Computed values

Compound  Space group  Case  Method  Calculated band-gap energy [eV]
tetragonal Al3P2Sb  I-4m2  -  HSEsol  1.6
monoclinic Mg2SnHg3Se3Te3  Cm  -  TASK  1.3
tetragonal GaAl2As3  I-4m2  biaxial ε∥ = -1.2%, (110) plane  HSE12  2.2
GeSi13  R3m  -  TASK  1.0